Computed values

When the Cd2HgS3(010) surface in Cmc21, orthorhombic (7.2 Å thick) is calculated with DFT-HSE06, the electron affinity is 4.1 eV.

When the Ga3AlP2Sb2(11-20) surface in P3m1, trigonal (4.1 Å thick) is calculated with DFT-r2SCAN, the electron affinity is 3.8 eV.

When the ordered HgSe0.5Te0.5(100) surface in Pmn21, orthorhombic (9.0 Å thick) is calculated with DFT (LDA), the electron affinity is 4.7 eV.

We ran DFT-r2SCAN on the YLuO3(0001) surface in R-3, rhombohedral (5.0 Å thick) and found that its electron affinity is 0.9 eV.

We ran HSE06@PBE on a (110) film of ZrO2 (about 7 Å thick, with Hf for the outermost Zr) and found that its electron affinity is 2.0 eV.

We ran GAM on the Sb6S2Te7(100) surface in C2/m, monoclinic (8.3 Å thick) and found that its electron affinity is 3.9 eV.

We ran DFT-PBEsol on the FrLuSe2(11-20) surface in R-3m, rhombohedral (8.2 Å thick) and found that its electron affinity is 2.3 eV.

We ran DFT-PBEsol on the CdGa4Sb4S(11-20) surface in R3m, rhombohedral (6.4 Å thick) and found that its electron affinity is 4.5 eV.

When the Cs2NaTiBr6(110) surface in Fm-3m, cubic (7.7 Å thick) is calculated with DFT-r2SCAN, the electron affinity is 4.0 eV.

We ran MS0 on the AgInHfS3(110) surface in Cmcm, orthorhombic (7.0 Å thick) and found that its electron affinity is 4.0 eV.

When the CsAgS3(001) surface in C2/c, monoclinic (10.3 Å thick) is calculated with SCAN+rVV10, the electron affinity is 2.9 eV.

We ran DFT-HSE06 on the Rb2VSe5(001) surface in C2, monoclinic (4.9 Å thick) (remark: not the ground state) and found that its electron affinity is 2.4 eV.

When the (100) surface of Be2HgZn3S6 in C2 (5.6 Å film) is calculated with DFT (LDA), the electron affinity is 3.9 eV.

We ran r2SCAN+rVV10 on the CsCo3O6(100) surface in C2/m, monoclinic (9.4 Å thick) and found that its electron affinity is 5.5 eV.

When an isolated sheet of ordered W0.5Mo0.5O3 in Pm, monoclinic (layer count 1) is calculated with r2SCAN+rVV10 (remark: doubtful), the electron affinity is 7.0 eV.

We ran MVS on a (001) thin film of ordered Sc0.6Ga0.4N (slab thickness ca. 8 Å, Miller indices {110} referred to the underlying cubic lattice) and found that its electron affinity is 2.8 eV.

When the (100) surface of Mg3ZnO4 in P4/nmm (7.5 Å film) is calculated with DFT-HSE06, the electron affinity is 2.7 eV.

When the (100) surface of Mg4ZnSe5 in I-4m2 (4.1 Å film) is calculated with BLYP, the electron affinity is 2.9 eV.

We ran DFT-PBEsol on the CsClF2(100) surface in C2/m, monoclinic (12.5 Å thick) and found that its electron affinity is 3.2 eV.

We ran DFT (LDA) on an isolated sheet of GeBi2Se4 in R-3m, rhombohedral (layer count 1) and found that its electron affinity is 5.1 eV.

When the MgAg2GeS4(100) surface in I-4, tetragonal (14.1 Å thick) is calculated with DFT-PBEsol, the electron affinity is 5.0 eV.

When the PbSn2S2Se(110) surface in Cmc21, orthorhombic (17.0 Å thick) is calculated with MS0 (remark: doubtful: the cells may differ in a second way, such as a distortion that only some of them made, so their differences needn't come from the stated change), the electron affinity is 3.5 eV.

When the CaHgBr2(11-20) surface in R-3m, rhombohedral (18.7 Å thick) is calculated with HSE12s+SOC (remark: doubtful: the result may owe much to the strain of another method's geometry), the electron affinity is 2.5 eV.

When the (10-10) surface of Ga6P5As in P31m (5.8 Å film) is calculated with DFT-HSE06, the electron affinity is 4.3 eV.

We ran r2SCAN-L on the cryolite-type Na3ScF6(001) surface (16.2 Å thick) and found that its electron affinity is 0.7 eV.

When the BaZnOS(11-20) surface in P3m1, trigonal (4.0 Å thick) is calculated with HSE12, the electron affinity is 1.3 eV.

When Rb2Te (phase not stated) is measured, the electron affinity is 0.5 eV. We ran HSE12s+SOC on the (110) surface of alpha-Rb2Te in Pnma (9.4 Å film) and found that its electron affinity is 1.4 eV.

When the BaCuCrAs2(100) surface in I-4m2, tetragonal (4.1 Å thick) is calculated with HISS (remark: doubtful), the electron affinity is 4.2 eV.

In the lab, SnS2 (P-3m1) shows an electron affinity of 4.2 eV. We ran PBEsol+D3(BJ) on an isolated sheet of SnS2 in R-3m, rhombohedral (layer count 1) and found that its electron affinity is 5.2 eV.

When the LiIO3(10-10) surface in P63, hexagonal (4.7 Å thick) is calculated with vdW-DF-C09, the electron affinity is 1.9 eV.

When the (100) surface of PbHg4Se5 in Imm2 (8.8 Å film) is calculated with HISS, the electron affinity is 4.0 eV.

When the Ag2GaBO4(100) surface in I-4, tetragonal (12.1 Å thick) is calculated with DFT-PBEsol, the electron affinity is 5.1 eV.